1. C-type Sc2O3, p-type carriers: r²SCAN + SOC Seebeck coefficient at 600 K and a carrier concentration of 1e+18 cm⁻³ 803 μV K⁻¹, Seebeck coefficient at 600 K and a carrier concentration of 1e+19 cm⁻³ 604 μV K⁻¹, Seebeck coefficient at 600 K and a carrier concentration of 1e+20 cm⁻³ 406 μV K⁻¹, Seebeck coefficient at 600 K and a carrier concentration of 1e+21 cm⁻³ 204 μV K⁻¹
2. YBiO3 (R3c, rhombohedral), n-type carriers: HSE06 + SOC Seebeck coefficient at 600 K and a carrier concentration of 1e+18 cm⁻³ -658 μV K⁻¹, Seebeck coefficient at 600 K and a carrier concentration of 1e+19 cm⁻³ -460 μV K⁻¹, Seebeck coefficient at 600 K and a carrier concentration of 1e+20 cm⁻³ -266 μV K⁻¹, Seebeck coefficient at 600 K and a carrier concentration of 1e+21 cm⁻³ -100 μV K⁻¹
3. Al5P3Se3 (Pmm2, orthorhombic), p-type carriers: HSE06 + SOC Seebeck coefficient at 600 K and a carrier concentration of 1e+18 cm⁻³ 619 μV K⁻¹, Seebeck coefficient at 600 K and a carrier concentration of 1e+19 cm⁻³ 421 μV K⁻¹, Seebeck coefficient at 600 K and a carrier concentration of 1e+20 cm⁻³ 225 μV K⁻¹, Seebeck coefficient at 600 K and a carrier concentration of 1e+21 cm⁻³ 54 μV K⁻¹
4. stillwellite-type BaBPO5, n-type carriers: HSE06 + SOC Seebeck coefficient at 600 K and a carrier concentration of 1e+18 cm⁻³ -490 μV K⁻¹, Seebeck coefficient at 600 K and a carrier concentration of 1e+19 cm⁻³ -295 μV K⁻¹, Seebeck coefficient at 600 K and a carrier concentration of 1e+20 cm⁻³ -122 μV K⁻¹
5. TiRuIrIn (F-43m, cubic), p-type carriers: r²SCAN + SOC (remark: The undoped crystal's own electrons and holes change the coefficient by 10 μV/K or more up to 10²⁰ per cm³ at 300 K, up to 10²⁰ at 600 K and up to 10²⁰ at 900 K, and the second set's often at heavier doping and lower temperature too. Those values, of which some even have their sign reversed, hang on the overlap, and on giving electrons and holes the same relaxation time. HSE06 gives these bands a gap of 0.26 eV) Seebeck coefficient at 600 K and a carrier concentration of 1e+18 cm⁻³ -9 μV K⁻¹, Seebeck coefficient at 600 K and a carrier concentration of 1e+19 cm⁻³ -6 μV K⁻¹, Seebeck coefficient at 600 K and a carrier concentration of 1e+20 cm⁻³ 19 μV K⁻¹, Seebeck coefficient at 600 K and a carrier concentration of 1e+21 cm⁻³ 37 μV K⁻¹
6. Hf2TeS6 (C2/m, monoclinic), n-type carriers: HSE06 + SOC Seebeck coefficient at 600 K and a carrier concentration of 1e+18 cm⁻³ -585 μV K⁻¹, Seebeck coefficient at 600 K and a carrier concentration of 1e+19 cm⁻³ -386 μV K⁻¹, Seebeck coefficient at 600 K and a carrier concentration of 1e+20 cm⁻³ -193 μV K⁻¹, Seebeck coefficient at 600 K and a carrier concentration of 1e+21 cm⁻³ -81 μV K⁻¹
7. ZnAl2GeN4 (I-42m, tetragonal), p-type carriers: r²SCAN + SOC Seebeck coefficient at 600 K and a carrier concentration of 1e+18 cm⁻³ 788 μV K⁻¹, Seebeck coefficient at 600 K and a carrier concentration of 1e+19 cm⁻³ 590 μV K⁻¹, Seebeck coefficient at 600 K and a carrier concentration of 1e+20 cm⁻³ 394 μV K⁻¹, Seebeck coefficient at 600 K and a carrier concentration of 1e+21 cm⁻³ 213 μV K⁻¹
8. Cu2S (P43212, tetragonal), p-type carriers: r²SCAN + SOC (remark: The undoped crystal's own electrons and holes change the coefficient by 10 μV/K or more up to 10¹⁹ per cm³ at 900 K, and the second set's often at heavier doping and lower temperature too. Those values, of which some even have their sign reversed, hang on the gap, and on giving electrons and holes the same relaxation time. r2SCAN usually makes a gap too narrow. HSE06 gives these bands a gap of 1.73 eV) Seebeck coefficient at 600 K and a carrier concentration of 1e+18 cm⁻³ 782 μV K⁻¹, Seebeck coefficient at 600 K and a carrier concentration of 1e+19 cm⁻³ 588 μV K⁻¹, Seebeck coefficient at 600 K and a carrier concentration of 1e+20 cm⁻³ 391 μV K⁻¹, Seebeck coefficient at 600 K and a carrier concentration of 1e+21 cm⁻³ 202 μV K⁻¹
9. NaCl-type NdN, p-type carriers: r²SCAN + SOC (remark: The undoped crystal's own electrons and holes change the coefficient by 10 μV/K or more up to 10¹⁹ per cm³ at 300 K, up to 10²⁰ at 600 K and up to 10²⁰ at 900 K, and the second set's often at heavier doping and lower temperature too. Those values, of which some even have their sign reversed, hang on the gap, and on giving electrons and holes the same relaxation time. r2SCAN usually makes a gap too narrow. In the DFT code and without spin-orbit coupling, HSE06 gives these bands a gap of 0.58 eV) Seebeck coefficient at 600 K and a carrier concentration of 1e+18 cm⁻³ -52 μV K⁻¹, Seebeck coefficient at 600 K and a carrier concentration of 1e+19 cm⁻³ 3 μV K⁻¹, Seebeck coefficient at 600 K and a carrier concentration of 1e+20 cm⁻³ 228 μV K⁻¹, Seebeck coefficient at 600 K and a carrier concentration of 1e+21 cm⁻³ 132 μV K⁻¹
10. CaBiO3 (P21/c, monoclinic), n-type carriers: r²SCAN + SOC (remark: The undoped crystal's own electrons and holes change the coefficient by 10 μV/K or more up to 10¹⁸ per cm³ at 900 K, and the second set's often at heavier doping and lower temperature too. Those values hang on the gap, and on giving electrons and holes the same relaxation time. r2SCAN usually makes a gap too narrow. HSE06 gives these bands a gap of 1.44 eV) Seebeck coefficient at 600 K and a carrier concentration of 1e+18 cm⁻³ -575 μV K⁻¹, Seebeck coefficient at 600 K and a carrier concentration of 1e+19 cm⁻³ -380 μV K⁻¹, Seebeck coefficient at 600 K and a carrier concentration of 1e+20 cm⁻³ -207 μV K⁻¹, Seebeck coefficient at 600 K and a carrier concentration of 1e+21 cm⁻³ -91 μV K⁻¹
11. CaZn2Sb2 (P-3m1), electrons: r²SCAN + SOC (remark: The undoped crystal's own electrons and holes change the coefficient by 10 μV/K or more up to 10¹⁹ per cm³ at 300 K, up to 10¹⁹ at 600 K and up to 10²⁰ at 900 K, and the second set's often at heavier doping and lower temperature too. Those values hang on the overlap, and on giving electrons and holes the same relaxation time. r2SCAN can close a real gap. HSE06 gives these bands a gap of 0.27 eV) Seebeck coefficient at 600 K and a carrier concentration of 1e+18 cm⁻³ -87 μV K⁻¹, Seebeck coefficient at 600 K and a carrier concentration of 1e+19 cm⁻³ -124 μV K⁻¹, Seebeck coefficient at 600 K and a carrier concentration of 1e+20 cm⁻³ -144 μV K⁻¹, Seebeck coefficient at 600 K and a carrier concentration of 1e+21 cm⁻³ -54 μV K⁻¹
12. ZnS2 (Pa-3), holes: HSE06 + SOC Seebeck coefficient at 600 K and a carrier concentration of 1e+18 cm⁻³ 638 μV K⁻¹, Seebeck coefficient at 600 K and a carrier concentration of 1e+19 cm⁻³ 440 μV K⁻¹, Seebeck coefficient at 600 K and a carrier concentration of 1e+20 cm⁻³ 246 μV K⁻¹, Seebeck coefficient at 600 K and a carrier concentration of 1e+21 cm⁻³ 86 μV K⁻¹
13. BeGeAsP (I212121, orthorhombic), n-type carriers: r²SCAN + SOC (remark: The undoped crystal's own electrons and holes change the coefficient by 10 μV/K or more up to 10¹⁸ per cm³ at 900 K, and the second set's often at heavier doping and lower temperature too. Those values hang on the gap, and on giving electrons and holes the same relaxation time. r2SCAN usually makes a gap too narrow. HSE06 gives these bands a gap of 1.32 eV) Seebeck coefficient at 600 K and a carrier concentration of 1e+18 cm⁻³ -539 μV K⁻¹, Seebeck coefficient at 600 K and a carrier concentration of 1e+19 cm⁻³ -344 μV K⁻¹, Seebeck coefficient at 600 K and a carrier concentration of 1e+20 cm⁻³ -171 μV K⁻¹, Seebeck coefficient at 600 K and a carrier concentration of 1e+21 cm⁻³ -74 μV K⁻¹
14. Cu2HgGeTe3S (Cm, monoclinic), n-type carriers: r²SCAN + SOC (remark: The undoped crystal's own electrons and holes change the coefficient by 10 μV/K or more up to 10¹⁹ per cm³ at 300 K, up to 10¹⁹ at 600 K and up to 10²⁰ at 900 K, and the second set's often at heavier doping and lower temperature too. Those values, of which some even have their sign reversed, hang on the overlap, and on giving electrons and holes the same relaxation time. r2SCAN can close a real gap. HSE06 gives these bands a gap of 0.27 eV) Seebeck coefficient at 600 K and a carrier concentration of 1e+18 cm⁻³ -9 μV K⁻¹, Seebeck coefficient at 600 K and a carrier concentration of 1e+19 cm⁻³ -22 μV K⁻¹, Seebeck coefficient at 600 K and a carrier concentration of 1e+20 cm⁻³ -80 μV K⁻¹
15. Sn4TeSe2S (P2/m, monoclinic), p-type carriers: HSE06 + SOC Seebeck coefficient at 600 K and a carrier concentration of 1e+18 cm⁻³ -31 μV K⁻¹, Seebeck coefficient at 600 K and a carrier concentration of 1e+19 cm⁻³ -21 μV K⁻¹, Seebeck coefficient at 600 K and a carrier concentration of 1e+20 cm⁻³ 84 μV K⁻¹, Seebeck coefficient at 600 K and a carrier concentration of 1e+21 cm⁻³ 73 μV K⁻¹
16. Zr3O3N2 (Cmcm, orthorhombic), n-type carriers: HSE06 + SOC Seebeck coefficient at 600 K and a carrier concentration of 1e+18 cm⁻³ -659 μV K⁻¹, Seebeck coefficient at 600 K and a carrier concentration of 1e+19 cm⁻³ -462 μV K⁻¹, Seebeck coefficient at 600 K and a carrier concentration of 1e+20 cm⁻³ -269 μV K⁻¹, Seebeck coefficient at 600 K and a carrier concentration of 1e+21 cm⁻³ -100 μV K⁻¹
17. Cu2InGaS4 (I-42m, tetragonal), p-type carriers: HSE06 + SOC Seebeck coefficient at 600 K and a carrier concentration of 1e+18 cm⁻³ 679 μV K⁻¹, Seebeck coefficient at 600 K and a carrier concentration of 1e+19 cm⁻³ 481 μV K⁻¹, Seebeck coefficient at 600 K and a carrier concentration of 1e+20 cm⁻³ 288 μV K⁻¹, Seebeck coefficient at 600 K and a carrier concentration of 1e+21 cm⁻³ 122 μV K⁻¹
18. AgTaWO6 (R3, rhombohedral), n-type carriers: HSE06 + SOC Seebeck coefficient at 600 K and a carrier concentration of 1e+18 cm⁻³ -726 μV K⁻¹, Seebeck coefficient at 600 K and a carrier concentration of 1e+19 cm⁻³ -528 μV K⁻¹, Seebeck coefficient at 600 K and a carrier concentration of 1e+20 cm⁻³ -334 μV K⁻¹, Seebeck coefficient at 600 K and a carrier concentration of 1e+21 cm⁻³ -152 μV K⁻¹
19. Li4NH (I41/a, tetragonal), p-type carriers: r²SCAN + SOC Seebeck coefficient at 600 K and a carrier concentration of 1e+18 cm⁻³ 820 μV K⁻¹, Seebeck coefficient at 600 K and a carrier concentration of 1e+19 cm⁻³ 622 μV K⁻¹, Seebeck coefficient at 600 K and a carrier concentration of 1e+20 cm⁻³ 424 μV K⁻¹, Seebeck coefficient at 600 K and a carrier concentration of 1e+21 cm⁻³ 227 μV K⁻¹
20. LaInO3 (Imma, orthorhombic), n-type carriers: r²SCAN + SOC Seebeck coefficient at 600 K and a carrier concentration of 1e+18 cm⁻³ -484 μV K⁻¹, Seebeck coefficient at 600 K and a carrier concentration of 1e+19 cm⁻³ -289 μV K⁻¹, Seebeck coefficient at 600 K and a carrier concentration of 1e+20 cm⁻³ -118 μV K⁻¹
21. beta-CuGaO2, n-type carriers: r²SCAN + SOC (remark: The undoped crystal's own electrons and holes change the coefficient by 10 μV/K or more up to 10¹⁹ per cm³ at 600 K and up to 10¹⁹ at 900 K, and the second set's often at heavier doping and lower temperature too. Those values hang on the gap, and on giving electrons and holes the same relaxation time. r2SCAN usually makes a gap too narrow. HSE06 gives these bands a gap of 1.53 eV) Seebeck coefficient at 600 K and a carrier concentration of 1e+18 cm⁻³ -412 μV K⁻¹, Seebeck coefficient at 600 K and a carrier concentration of 1e+19 cm⁻³ -351 μV K⁻¹, Seebeck coefficient at 600 K and a carrier concentration of 1e+20 cm⁻³ -176 μV K⁻¹, Seebeck coefficient at 600 K and a carrier concentration of 1e+21 cm⁻³ -45 μV K⁻¹
22. BaTa2O6 (Pbam), electrons: HSE06 + SOC Seebeck coefficient at 600 K and a carrier concentration of 1e+18 cm⁻³ -673 μV K⁻¹, Seebeck coefficient at 600 K and a carrier concentration of 1e+19 cm⁻³ -475 μV K⁻¹, Seebeck coefficient at 600 K and a carrier concentration of 1e+20 cm⁻³ -279 μV K⁻¹, Seebeck coefficient at 600 K and a carrier concentration of 1e+21 cm⁻³ -112 μV K⁻¹
23. Y2TiMoO8 (I-4, tetragonal), p-type carriers: r²SCAN + SOC Seebeck coefficient at 600 K and a carrier concentration of 1e+18 cm⁻³ 836 μV K⁻¹, Seebeck coefficient at 600 K and a carrier concentration of 1e+19 cm⁻³ 638 μV K⁻¹, Seebeck coefficient at 600 K and a carrier concentration of 1e+20 cm⁻³ 439 μV K⁻¹, Seebeck coefficient at 600 K and a carrier concentration of 1e+21 cm⁻³ 243 μV K⁻¹
24. Mg4P6N12Se (I-43m, cubic), n-type carriers: HSE06 + SOC Seebeck coefficient at 600 K and a carrier concentration of 1e+18 cm⁻³ -490 μV K⁻¹, Seebeck coefficient at 600 K and a carrier concentration of 1e+19 cm⁻³ -294 μV K⁻¹, Seebeck coefficient at 600 K and a carrier concentration of 1e+20 cm⁻³ -122 μV K⁻¹